Computed values

According to DD-r²SCAN, a molybdenum interstitial defect in m-hafnium dioxide (net spin moment: 1 μB for charge -1, 0 μB for charge -2) (remark: such values missed their lab check) has a vertical photoionization energy (electron release from charge -2) of 1.64 eV.